According to r2SCAN meta-GGA, Ag3Cs2Br5 (space group C2/m, No. 12) has a non-SOC r2SCAN band gap of 2.39 eV.

At the r2SCAN+rVV10 level, ScLa3K4Te8 (space group R-3m, No. 166) shows an atomic volume of 36.9 Å3/atom.